Simulation summary

* LiNbO3-type MgTiO3 in R3c, +2.25% uniaxial strain along [1-100]: DD-RSH-CAM calculated minimum direct band gap 6.809 eV [experimental value: unstrained MgTiO3 (R-3): band gap 3.7 eV (298 K)]
* AlTlPAs in Cm, with the lattice vectors of InAlPAs: GW (G0W0 from r²SCAN) calculated minimum direct band gap 1.052 eV
* Cd5ZnHg6Se4Te8 in Fmm2, applied [100]–[010] shear of +2.4%: HSE06 hybrid DFT calculated minimum direct band gap 0.484 eV
* Mg6SeS2Te3 in P31m, -0.5% biaxial strain parallel to (0001): r²SCAN0 calculated minimum direct band gap 3.437 eV
* barium zirconium lead oxide (BaZrPbO5) in C2/c, +1% (100) biaxial strain, out-of-plane dimension fixed: r2SCAN meta-GGA calculated minimum direct band gap 1.550 eV
* strontium magnesium titanium nitride (SrMgTi2N4) in P4mm: HSE06 hybrid DFT calculated minimum direct band gap 1.970 eV
* downeyite (SeO2), applied [110]–[001] shear of +6.75%: r²SCAN+D3(BJ) calculated minimum direct band gap 4.167 eV
* sodium lithium uranium oxide (Na2Li4UO6) in P-3m1: MN12-SX calculated minimum direct band gap 3.828 eV
* stannite-type InMn2CuSe4 in I-42m, -0.5% [110] uniaxial strain: HSE06 hybrid DFT calculated minimum direct band gap 1.904 eV, hole eff. mass (directional harmonic avg.) 0.547 mₑ, maximum spin magnetic moment on a single atom 4.510 μ_B, strain energy 0.099 meV/atom, σ_uniaxial (tensile > 0) -0.261 GPa
* CH3N3O2S in P-1: r²SCAN+D3(BJ) calculated minimum direct band gap 4.634 eV
* Hf2FePtSb2 in I-42d, -2.4% biaxial strain in the (001) plane: HSE06 hybrid DFT calculated minimum direct band gap 2.011 eV, hole eff. mass (directional harmonic avg.) 1.167 mₑ, strain energy 22.45 meV/atom, mean biaxial stress (tension positive) -7.855 GPa
* Nb2MoO8 in Cmm2, on the lattice of V2MoO8: HSE06 hybrid DFT calculated minimum direct band gap 3.224 eV, hole eff. mass (directional harmonic avg.) 1.976 mₑ, median optical transition energy 7.706 eV
* Ca2Pb2Sb2Se in I4/mmm: DFT (PBEsol) (remark: doubtful: the gap is so narrow that the bands may be crossed or inverted) calculated minimum direct band gap 0.533 eV
* anatase TiO2 in I4_1/amd, applied [001]–[110] shear of +2.25%: DD-RSH-CAM calculated minimum direct band gap 4.950 eV [experimental value: unstrained TiO2 (anatase, I41/amd): smallest direct gap 3.5 eV]
* GaNaAsH in P6_3mc, with the lattice vectors of NaGaPH: r2SCAN meta-GGA calculated minimum direct band gap 2.316 eV
* InGeP in P3m1: B1WC calculated minimum direct band gap 0.663 eV, median optical transition energy 4.106 eV
* tin sulfide (SnS2) in R-3m: HSE06 hybrid DFT calculated minimum direct band gap 2.634 eV [experimental value: SnS2 (CdI2 type (C6), P-3m1): smallest direct gap 2.88 eV (direct transition, optical absorption)]
* C12Cl8N4S2 in C2/m, under 3 GPa pressure: HSE06+D3 calculated minimum direct band gap 0.968 eV
* InSeCl7 in P1: HSE06+D3(BJ) calculated minimum direct band gap 4.104 eV
* Sb4TeSe3Cl4 in P3m1, -1.6% biaxial strain parallel to (0001): DD-RSH-CAM calculated minimum direct band gap 1.872 eV
* RhBiSe in P213, at 1.5 GPa: B3PW91 calculated minimum direct band gap 1.652 eV, median optical transition energy 3.165 eV
* lithium cadmium nitride (Li4CdN2) in C2/m, +2.4% biaxial strain parallel to (0001): r²SCAN+D4 calculated minimum direct band gap 1.818 eV
* Ag3PO4 in P-43n, uniaxial ε_[001] = +1.6%, ε_⊥ = 0: r2SCAN meta-GGA calculated minimum direct band gap 0.652 eV
* Ti2AgLi3Cs4Te8 in C2, +2% biaxial strain parallel to (001): r2SCAN meta-GGA calculated minimum direct band gap 1.691 eV